DFT results

Task: estimate the r2SCAN result for rhombohedral Au₂Mg₃ (R3̄m, #166) (constrained to the Au₂Ag₃ lattice) (remark: without LO-TO splitting).
Answer: highest Γ-point phonon frequency 257 cm-1

Task: estimate the PBEsol result for hexagonal Ca₂SeTe (P6̄m2, #187) (remark: without LO-TO splitting).
Answer: highest Γ-point phonon frequency 223 cm-1